Simulation summary

Sn-containing Σ7 (0001) CSL twist boundary in hcp Ru, replacing Ru, 0.75 solute atoms per nm²; DFT (r2SCAN); min. Sn-Ru interatomic distance, d_min: 2.64 Å; Bader charge of the Sn solute: 0.57 e; dilation normal to the GB plane relative to the clean GB: 0.03 Å